TASK gives HfPtS₆Zr (Cm, no. 8) an effective mass of electrons of 1.27 m_0.
PBEsol predicts that ordered CuGa₀.₅Al₀.₅Te₂ (I4̄, no. 82) (remark: doubtful) has an effective mass of electrons of 0.20 m_0.